crystal & system & method & remark & O 1s core-electron binding energy (CEBE) from the adsorbate-free substrate's vacuum level on a scale anchored to one measured line [eV] & O 1s CLS relative to the substrate component [eV] \\
\hline
α-cristobalite SiO2(101) with 4.9 single silanols per nm² & surface O atom (bonded to H and Si, and to Zr of the adsorbate; donating an H bond to O; level with the adsorbate-free surface's top heavy atom) beside the adsorbed product of the step O-SiMe3* + ZrCl4 → O-ZrCl3* + SiMe3Cl (earlier: SiMe3(NMe2) binds at O-H and loses NMe2 as HNMe2), coverage 0.61 per nm² & PBEsol ΔSCF on r²SCAN+rVV10 geometries & its lab check passed, but had no case like this; the product may have lower forms & 539.16 & 1.22 \\